compound	space group	case	method	remark	result
Pd₂In₃	P3̄m1, trigonal	As substitutional on In (6-fold site), 1 in 18	BEEF-vdW	doubtful: it includes the strain energy of another functional's geometry	energy of substitution 0.77 eV
In4GaAs4Sb	Imm2	-	DFT (PBEsol)	-	calculated bandgap 0.00 eV
K₂NbCl₂Br₄	C2/m, monoclinic	(001) surface, 17.7 Å film	DFT (PBEsol)	doubtful: the cell may not be fully relaxed	work function φ 4.09 eV
SrZrO₃	Pnma, orthorhombic	Ta substitutional on Zr, 1 in 8	optB88-vdW	doubtful	net magnetic moment of the simulation cell (spin only) 0.007 Bohr magnetons; maximum site-projected spin moment 0.002 Bohr magnetons
Hf₅RuRh₄	P4/mmm, tetragonal	-	PET-MAD-S 1.6 (machine-learned potential)	-	lowest zone-center optical phonon frequency (negative if imaginary) 33.75 cm^-1
CsHS	I4/m	Cl substituting for S, 1 in 8	r2SCAN meta-GGA	-	calculated largest energy gap near the Fermi level 2.632 eV; calculated HOMO-LUMO energy gap ΔEHL 0.000 eV
HfCoAl₂	Cmcm, orthorhombic	-	HSE06 hybrid DFT	-	calculated bandgap 0.00 eV
Ru₃IrCu₂Al₆	P4mm, tetragonal	neutral Ru-site vacancy (site 3 of 3), 48-atom cell, from the pure elements	PET-MAD-S 1.6 (machine-learned potential)	-	formation energy E_f 1.51 eV
LaGa₃Al₄O₁₂	Cm, monoclinic	-	MACE-MPA-0+D3(BJ) (machine-learned potential)	doubtful: the cell and its end members may not have kept one structure	mixing enthalpy with respect to P21/m LaAlO₃ and P21/m GaAlO₃ 71.11 meV/atom
stannite-type Cu₂ZnGeS₄	-	Mo substitutional on Cu, 1 in 10	PBEsol+DMFT	-	largest persistent d-electron local moment in the paramagnet 0.229 Bohr magnetons; largest instantaneous d-electron local moment 1.543 Bohr magnetons
Mg₂ZrTiNi₄Bi₄	I4̄, tetragonal	-	HSE06 hybrid DFT	-	mean atomic volume 19.3 Å3/atom
HfTi2C3	I4/mmm	neutral C vacancy (next to 4 Hf and 2 Ti), 30-atom cell	mBEEF	-	density of electronic states g(E) within roughly 0.4 eV on either side of the Fermi level 0.169 states/eV per atom
Mg₃Y₂Cu	P6₃/mmc, hexagonal	-	DFT (PBEsol)	-	heat of formation -0.05 eV/atom
Pd₃Se₂	Cmcm, orthorhombic	(100) surface, 7.1 Å film	HISS	doubtful	density of electronic states g(E) within roughly 0.2 eV on either side of the Fermi level 0.384 states/eV per atom
HfTiN	P3m1	C substituting for N, 1 in 9	r²SCAN-L	doubtful: it includes the strain energy of another functional's geometry	energy of substitution 1.87 eV
SrBi₂O₆	P3̄1m, trigonal	Se substitutional on O, 1 in 18	DFT (PBEsol)	-	energy of substitution 2.25 eV